r²SCAN predicts that scheelite LuNbO4 (space group I41/a) (remark: doubtful) has a me* of 2.30 mₑ.
r²SCAN+rVV10 gives an isolated sheet of monoclinic tin oxide Sn₃O₄ (space group P2₁/c, No. 14) (1L) a me* of 0.78 mₑ.
r²SCAN predicts that rhombohedral La₆SeSO₆ (space group R3, No. 146) has a me* of 0.78 mₑ.
r²SCAN+D3(BJ)+SOC predicts that monoclinic Cs₂ZnSnTe₂Se₂ (space group C2, No. 5) (remark: doubtful) has a me* of 0.50 mₑ.
HSE06+D3 predicts that monoclinic HfSSe (space group C2/c, No. 15) (remark: doubtful) has a me* of 0.53 mₑ.
GGA-PBEsol gives Ba2AlGa3O8 (space group P3) a me* of 0.38 mₑ.
HSE06 gives monoclinic LaInZnTeSe₂ (space group Pm, No. 6) a me* of 0.29 mₑ.
WC predicts that ZnCdO4 (space group P21/c) (remark: doubtful) has a me* of 1.29 mₑ.
EV93 gives orthorhombic yttrium scandium nitride YScN₂ (space group Pmmm, No. 47) (remark: doubtful: the gap is so narrow that the bands may be inverted) a me* of 0.20 mₑ.
r²SCAN gives triclinic Fe₂Si₇GeAs₃P₅ (space group P1, No. 1) (remark: doubtful) a me* of 0.59 mₑ.
LDA gives orthorhombic Ag₂SiSeTe₂ (space group Cmc2₁, No. 36) (remark: doubtful: the gap is so narrow that the bands may be inverted) a me* of 0.08 mₑ.
r²SCAN gives trigonal Ag₂TeI₆ (space group P3̄1m, No. 162) (remark: doubtful) a me* of 0.66 mₑ.
GGA-PBEsol predicts that hexagonal Bi₃CuGeSe₇ (space group P6₃, No. 173) has a me* of 0.30 mₑ.
TM gives monoclinic K₂NaH₃Cl₆ (space group C2/m, No. 12) a me* of 0.51 mₑ.
rev-vdW-DF2 gives BiSbSTe2 (space group Cm) a me* of 0.18 mₑ.
r²SCAN+rVV10 predicts that hexagonal GaB₅N₆ (space group P6̄2m, No. 189) has a me* of 0.98 mₑ.
GGA-PBEsol gives orthorhombic Sc₂SiGeO₇ (space group Imma, No. 74) (remark: doubtful) a me* of 2.82 mₑ.
r²SCAN predicts that triclinic Zn₅CdB₂P₂O₁₄ (space group P1, No. 1) has a me* of 0.45 mₑ.
LDA gives monoclinic thallium indium fluoride TlInF₃ (space group C2/m, No. 12) a me* of 0.48 mₑ.
r²SCAN+rVV10 predicts that monoclinic Zn₅S₂SeTe₂ (space group Cm, No. 8) has a me* of 0.14 mₑ.
r²SCAN gives monoclinic yttrium indium selenide YInSe₃ (space group P2₁/m, No. 11) a me* of 0.27 mₑ.
r²SCAN+SOC gives Sr6SeTe5 (space group C2/m) (remark: doubtful) a me* of 0.36 mₑ.
r²SCAN+D3(BJ) gives monoclinic Cu₂Ge₃O₈ (space group C2/m, No. 12) (remark: not the ground state) a me* of 3.81 mₑ.
LDA gives PtAsN (space group P213) a me* of 0.34 mₑ.
r²SCAN predicts that trigonal titanium tin platinum selenide TiSnPtSe₆ (space group P312, No. 149) (remark: doubtful) has a me* of 1.12 mₑ.
GGA-PBEsol predicts that rhombohedral strontium scandium bismuth oxide Sr₂ScBiO₆ (space group R3̄, No. 148) has a me* of 0.64 mₑ.
r²SCAN+D3(BJ)-ATM gives monoclinic tin oxide Sn₂O₃ (space group C2/m, No. 12) a me* of 0.36 mₑ.
r²SCAN gives trigonal cesium rubidium platinum carbide CsRbPtC₂ (space group P3m1, No. 156) a me* of 0.35 mₑ.
GGA-PBEsol gives KLi2As (space group R-3m) a me* of 0.17 mₑ.
LDA predicts that tetragonal AlGe₂Sb (space group I4̄2d, No. 122) has a me* of 0.13 mₑ.
rVV10 gives trigonal AlGeTe₃ (space group P3̄1m, No. 162) a me* of 0.08 mₑ.
r²SCAN+D3(BJ)-ATM predicts that trigonal strontium magnesium phosphide SrMg₅P₄ (space group P3̄m1, No. 164) has a me* of 0.46 mₑ.